Compound, Symmetry, Functional, Result
Ga4SbP3, P-43m, PBE, density 4.466 g/cm³; mean distance to the nearest neighbour 2.443 Å; lattice constant a 5.683 Å; mean distance from Ga to its 4 nearest neighbours 2.463 Å
NaAgPdH4, I-4m2, PBE, density 4.892 g/cm³; mean distance to the nearest neighbour 1.870 Å; lattice constant a 5.156 Å; lattice constant c 6.162 Å; mean distance from Na to its 8 nearest neighbours 2.392 Å; mean distance from Ag to its 8 nearest neighbours 2.392 Å
FeVO3, R3c, r2SCAN, density 5.143 g/cm³; lattice constant a 5.049 Å; mean distance from Fe to its 6 nearest neighbours 2.073 Å
CoNi3Ag4Cu8, P3m1, r2SCAN, density 9.483 g/cm³; mean distance to the nearest neighbour 2.529 Å; lattice constant a 5.286 Å; lattice constant c 8.500 Å; mean distance from Co to its 12 nearest neighbours 2.631 Å; mean distance from Ni to its 12 nearest neighbours 2.625 Å
Ti4Fe3Co, Im-3m, PBEsol, density 6.983 g/cm³; mean distance to the nearest neighbour 2.527 Å; lattice constant a 5.836 Å; mean distance from Fe to its 8 nearest neighbours 2.527 Å; mean distance from Co to its 8 nearest neighbours 2.527 Å
Mg4SnSiO8, F-43m, PBEsol, density 4.236 g/cm³; mean distance to the nearest neighbour 1.873 Å; lattice constant a 8.356 Å; mean distance from Si to its 4 nearest neighbours 1.698 Å; mean distance from Sn to its 4 nearest neighbours 1.942 Å
ordered Ga0.6Al0.4Sb, Imm2, PBE, density 4.809 g/cm³; mean distance to the nearest neighbour 2.692 Å; lattice constant a 4.406 Å; lattice constant b 22.00 Å; lattice constant c 6.212 Å; mean distance from Ga to its 4 nearest neighbours 2.693 Å
CuRh, P4/mmm, PBEsol, density 10.96 g/cm³; mean distance to the nearest neighbour 2.605 Å; mean distance from Rh to its 12 nearest neighbours 2.613 Å; mean distance from Cu to its 12 nearest neighbours 2.613 Å
ordered Hf0.5Zr0.5Ti2VSi4, Cmmm, PBEsol, density 5.628 g/cm³; mean distance to the nearest neighbour 2.568 Å; lattice constant a 7.174 Å; lattice constant b 8.583 Å; lattice constant c 7.550 Å; mean distance from Zr to its 12 nearest neighbours 2.803 Å
HfZrGe2O8, I-4, PBEsol, density 7.293 g/cm³; mean distance to the nearest neighbour 1.838 Å; lattice constant a 4.855 Å; lattice constant c 10.49 Å; mean distance from Hf to its 8 nearest neighbours 2.179 Å; mean distance from Zr to its 8 nearest neighbours 2.196 Å
ordered Sn0.75Si0.25, P-4m2, PBEsol, density 5.192 g/cm³; mean distance to the nearest neighbour 2.676 Å; mean distance from Si to its 4 nearest neighbours 2.638 Å; mean distance from Sn to its 4 nearest neighbours 2.740 Å
CsRbPtI6, F-43m, PBEsol, density 5.522 g/cm³; mean distance to the nearest neighbour 2.968 Å; lattice constant a 11.22 Å; mean distance from Cs to its 12 nearest neighbours 3.969 Å; mean distance from Rb to its 12 nearest neighbours 3.969 Å
ordered Cd0.75Hg0.25SbS2Cl, Pm, PBE, density 4.777 g/cm³; mean distance to the nearest neighbour 2.553 Å; lattice constant a 9.425 Å; lattice constant b 3.994 Å; lattice constant c 13.14 Å; β of the conventional cell 90.68 °
HfPbSi4N8, R3m, PBEsol, density 6.881 g/cm³; mean distance to the nearest neighbour 1.877 Å; lattice constant a 5.733 Å; lattice constant c 15.52 Å; mean distance from Hf to its 4 nearest neighbours 2.044 Å; mean distance from Pb to its 4 nearest neighbours 2.208 Å
ordered Sn0.375Ge0.625, P-43m, PBEsol, density 5.512 g/cm³; mean distance to the nearest neighbour 2.555 Å; lattice constant a 6.006 Å; mean distance from Ge to its nearest neighbour 2.508 Å
NaLiSeS, P3m1, PBE, density 2.740 g/cm³; mean distance to the nearest neighbour 2.568 Å; lattice constant a 4.372 Å; lattice constant c 10.32 Å; mean distance from S to its nearest neighbour 2.328 Å; mean distance from Se to its nearest neighbour 2.328 Å